Computed values

Al3AsNP (Imm2), ε_biax = -3% in the (001) plane by revTPSS → atomic volume 16.8 Å^3/atom
AuPZr2 (Amm2) by AM05 → average DOS within approximately ±0.2 eV of the Fermi level 0.686 states/eV per atom, avg. Fermi velocity vF 3.411 10⁵ m/s
H4Li2Pt (I4/mmm) by MS2 → atomic volume 9.2 Å^3/atom
BaO2Sn (Pmmn) by BEEF-vdW → harmonic mean of the directional hole effective masses 2.098 m_e
Ag2InO4Ti (C2/m) by HISS (remark: not the ground state) → largest single-site spin moment (m_max) 0.789 μB
CaCuIn2 (Cmcm), under 2 GPa pressure by DFT-r2SCAN (remark: without LO-TO splitting) → top zone-centre optical mode 197 1/cm
W2S3Te (P3m1), +1% uniaxial strain along [11-20] by r2SCAN+D3(BJ) → a-axis lattice constant 3.254 Å, c 12.82 Å, D_calc 8.308 g cm⁻³, mean distance to the closest neighbouring atom 2.461 Å, min. S–1NN distance 2.404 Å, maximum first-shell S–neighbour separation r_max 2.431 Å
Mo3NbRu4 (P-6m2) by MACE-MPA-0 (machine-learned potential) → atomic volume 15.1 Å^3/atom
ScAgSSe (R3m) by LAK → harmonic mean of the directional hole effective masses 0.476 m_e
AsGa2InN2 (P3m1), ε_biax = +3.6% in the (10-10) plane by HISS → average DOS within approximately ±0.2 eV of the Fermi level 0.046 states/eV per atom, strain-induced change in total energy 28.81 meV atom⁻¹, average in-plane stress (tensile positive) 7.814 GPa
N3Sc2Zr (P-3m1) by DFT-r2SCAN → phonon contribution to the basal-plane electrical resistivity at 300 K 15.27 micro-ohm cm, ρph(300 K) along c 31.10 micro-ohm cm, λe-ph 0.396, electron MFP at 300 K 9.544 nm
Ta3Te (Pm-3n) by DFT-PBEsol → average DOS within approximately ±0.2 eV of the Fermi level 0.531 states/eV per atom, GH 91.89 GPa, Hill Young's modulus EH 238.2 GPa, elastic stiffness constant C11 342.8 GPa, elastic stiffness constant C12 120.5 GPa, elastic stiffness constant C44 80.92 GPa
GaOSc2Y (P4/mmm) by SevenNet-l3i5 (machine-learned potential) → formation energy from the elements -1.62 eV per atom
Ca3GaN (Pm-3m) by DFT-r2SCAN (remark: doubtful: two programs disagree under PBEsol) → λe-ph 0.352
S3Se2TeTi3 (R3) by HSE06+D3(BJ) → atomic volume 19.9 Å^3/atom
AlFe2Mo (Fm-3m) by PET-OMat-S (machine-learned potential) (remark: not the ground state) → formation energy from the elements -0.19 eV per atom
Ti5V (P-62m) by PET-OMAD-S (machine-learned potential) → formation energy from the elements 0.06 eV per atom
Br2I4InRb2Sc (P-1) by r2SCAN+D3(BJ)-ATM+SOC → formation energy from the elements -1.69 eV per atom
Co9CuPd2 (Immm) by GAM → atomic volume 12.2 Å^3/atom
In2Sb (P6_3/mmc), in the In2Bi lattice by r2SCAN+SOC (remark: doubtful) → average DOS within approximately ±0.2 eV of the Fermi level 0.378 states/eV per atom
CdIn2O6Sn (R-3) by DFT-PBEsol → bulk modulus K 133 GPa
Al2InP3 (Imm2), under 2 GPa pressure by DD-RSH-CAM → calculated VBM–CBM gap 2.24 eV
sodium disulfide (NaS) (P-6m2) by DFT (LDA) → calculated VBM–CBM gap 0.44 eV
BiCa2Rb2Sb (P4mm) by DFT-HSE06 → electron effective mass m* 0.19 m_e